Simulation summary

crystal, space group, case, functional, average outward relaxation of the first-neighbor shell around the defect [Å], maximum atomic displacement in the host lattice [Å]
Ca2AgIn8, P4/mmm, "neutral missing In atom (VIn) (site 1 of 3), 33-atom host supercell", r2SCAN meta-GGA, -0.047, 0.181
Zn5S2SeTe2, Cm, "neutral missing Te atom (VTe) (site 2 of 2), 30-atom host supercell", HSE06 hybrid DFT, -0.156, 0.790
MgY4Rh5, P4/mmm, "neutral Rh vacancy (site 1 of 3), 40-atom cell", r2SCAN meta-GGA, -0.004, 0.041
TiTa2VSi8, C2, "neutral missing Si atom (Va_Si) (next to 2 Si, 4 Ta and 2 Ti), 36-atom host supercell", r2SCAN meta-GGA, -0.081, 0.451
perovskite-type ScRh3B, -, "neutral missing B atom (VB), 35-atom host supercell", r2SCAN meta-GGA, -0.104, 0.153
Ba3Mn2CoO9, R3m, "neutral Co antisite on the Mn site (CoMn) (site 2 of 2), 30-atom host supercell", r2SCAN meta-GGA, -0.009, 0.052
Zr3Ta5C8, Cm, "neutral missing Ta atom (VTa) (site 2 of 5), 48-atom host supercell", r2SCAN meta-GGA, 0.085, 0.106
PtAgCu6, P4/mmm, "neutral Cu vacancy (next to 4 Ag and 8 Cu), 32-atom cell", r2SCAN meta-GGA, -0.014, 0.097
CsRb3K2Bi2, P3m1, "neutral Cs antisite on the K site (CsK) (next to 3 Bi, 3 Cs and 3 Rb), 32-atom host supercell", HSE06 hybrid DFT, 0.049, 0.105
Ta2Nb6AsP7, Pm, "neutral P vacancy (site 1 of 7), 32-atom cell", r2SCAN meta-GGA, 0.022, 0.064
La5As4Bi, R-3m, "neutral missing La atom (VLa) (site 2 of 3), 40-atom host supercell", r2SCAN meta-GGA, -0.008, 0.137
Pd13Cu3, Amm2, "neutral Cu vacancy (next to 1 Cu and 11 Pd), 32-atom cell", r2SCAN meta-GGA, -0.017, 0.033
CaIr4Si2, P4_2/mnm, "neutral missing Ir atom (VIr), 28-atom host supercell", r2SCAN meta-GGA, -0.033, 0.083
Mg3Cu8Zn, Cm, "neutral Zn antisite on the Cu site (ZnCu) (site 2 of 6), 36-atom host supercell", r2SCAN meta-GGA, 0.007, 0.029
MgAgCl3, P2_1/m, "neutral missing Ag atom (VAg), 40-atom host supercell", DFT (PBEsol), 0.065, 0.484
Cd3Zn5Se8, Pmm2, "neutral missing Cd atom (VCd) (site 3 of 3), 32-atom host supercell", r2SCAN meta-GGA, -0.170, 0.172